Computed values

## BaSr2H3O3Br3 in R3
r2SCAN+D4 results
E_f: -2.28 eV/atom

## MoTi3CN3 in R3m, rhombohedral
HSE results
remark: doubtful: it includes the strain energy of another functional's geometry
E_f: -1.30 eV/atom